DFT results

When the (010) surface of FePt3Ga [C2/c] (21.7 Å film) is calculated with SevenNet-0 (machine-learned potential), the surface energy is 1.4 J/m².